With transition-state theory on rev-vdW-DF2//r2SCAN+rVV10, we obtain for the reaction Hf(OtBu)4 → Hf(OtBu)3* + OtBu* (Hf(OtBu)4 = tetrakis(tert-butoxo)hafnium) at a full inhibitor layer of aniline (bound by aniline → C6H6N* + ½ H2; 1.9 per nm²), less one molecule per cell, on bare Ru(0001) surface (1.57 nm² periodic slab, gas held at 10 Pa) (remark: not checked against measurements; the product can fall back, so it assumes a further step that takes 1 s; with estimated vibrations) a base-10 logarithm of the per-site net rate in s⁻¹ at 150 °C, assuming no competing reactions of -3.3, a base-10 logarithm of the per-site net rate in s⁻¹ at 250 °C, assuming no competing reactions of -6.1 and a base-10 logarithm of the per-site net rate in s⁻¹ at 350 °C, assuming no competing reactions of -7.9.